Simulation summary

antifluorite Ca₂Si by DFT (r2SCAN) → net spin moment 0.00 Bohr magnetons per atom
Sn₂Ba₃ (space group R3̄) by hybrid DFT (HSE06) (remark: the magnetic order is undecided) → net spin moment 0.05 Bohr magnetons per atom
BaCu2SnSe4 (space group Ama2) by r2SCAN+rVV10 → net spin moment 0.00 Bohr magnetons per atom
Sc₂O₅Te (space group P2₁/c) by DFT (r2SCAN) → net spin moment 0.00 Bohr magnetons per atom
Heusler Pd2TiAl (space group Fm-3m) by DFT (r2SCAN) → net spin moment 0.00 Bohr magnetons per atom
CdHg₂SeS₂ (space group Cmc2₁) by HSE06+D3 → net spin moment 0.00 Bohr magnetons per atom
AlAsO3 (space group Pnma) by DFT (r2SCAN) → net spin moment 0.00 Bohr magnetons per atom
Na₂GeTeO₆ (space group R3) by DFT (r2SCAN) → net spin moment 0.00 Bohr magnetons per atom